DFT results

Task: estimate the HSE06 ΔSCF on r2SCAN geometries result for a nearest-neighbor H_i–Mg_Ga pair in zinc-blende GaAs (charge 0, atom: Mg with 1 H at 1.93 Å and 3 As at 2.48 to 2.51 Å, part of the defect) (remark: such values missed their lab check, which had only other elements; one k-point can split like atoms by about 0.3 eV; the frozen core may make Mg's shifts 10 to 20% too large).
Answer: ΔEB(Mg 2p) relative to Mg_Ga (q = -1) 0.81 eV

Task: estimate the HSE06 ΔSCF on r2SCAN geometries result for a nearest-neighbor V_O–Ga_Mg pair in magnesium oxide MgO (Fm-3m, #225) (charge -1, atom: Mg with 5 O at 2.10 to 2.14 Å, 2.1 Å from the defect) (remark: such values missed their lab check, which had only other elements; the frozen core may make Mg's shifts 10 to 20% too large; less sure, as charge may have moved towards the hole).
Answer: change in magnesium 2p binding energy from its perfect-crystal value -1.20 eV